* Y4BiAs2Se (P2/m), neutral As vacancy (site 1 of 2), 32-atom cell, from the pure elements: PET-OMat-S (machine-learned potential) formation energy 3.80 eV
* Pu<sub>2</sub>O<sub>2</sub>S (P-3m1), neutral interstitial H, 30-atom cell, chemical potentials of the pure elements: TM (remark: doubtful: it includes the strain energy of another functional's geometry) formation energy -0.20 eV
* LiSr2RuO6 (Fm-3m), neutral Sr vacancy, 40-atom cell, from the pure elements: LAK (remark: doubtful: it includes the strain energy of another functional's geometry) formation energy 8.48 eV
* YAlSi (I4<sub>1</sub>md), neutral Si antisite on the Al site, 30-atom cell, chemical potentials of the pure elements: HSE06 (remark: doubtful: it includes the strain energy of another functional's geometry) formation energy 0.63 eV
* In3AlP2Sb2 (Amm2), neutral P-on-Sb antisite (next to 4 In), 32-atom cell, from the pure elements: r²SCAN-L (remark: doubtful: it includes the strain energy of another functional's geometry) formation energy -0.66 eV
* HgBa<sub>2</sub>CuO<sub>4</sub> (P4/mmm), neutral interstitial Li, 32-atom cell, chemical potentials of the pure elements: r2SCAN formation energy -0.42 eV
* Ti<sub>2</sub>NbZn (P4/mmm), neutral Nb-site vacancy, 32-atom cell, chemical potentials of the pure elements: r²SCAN+D3(BJ) formation energy 2.23 eV
* Li<sub>2</sub>TlGaSe<sub>4</sub> (I-4), neutral Ga antisite on the Tl site, 64-atom cell, chemical potentials of the pure elements: HSE06 formation energy -1.21 eV